Formula	Symmetry	Method	X-ray absorption cross section at the first maximum of the nitrogen K edge from the Bethe–Salpeter equation [Mb]
GaO4N	Pca21	the Bethe-Salpeter equation for an X-ray absorption spectrum (on r2SCAN's bands)	7.16